Task: estimate the r2SCAN+rVV10 result for a surface W atom (bonded to 10 W, and to S of the adsorbate; level with the adsorbate-free surface's top heavy atom) beside reacted MeSO3H (split into CH3O2S (on W) and OH (on W)) on bare W(110) slab (surface coverage 0.88 nm⁻²) (remark: other products may be lower).
Answer: shortest bond length W-W 2.64 Å, longest bond length W-W 3.24 Å and bond length W-S (to the adsorbate) 2.40 Å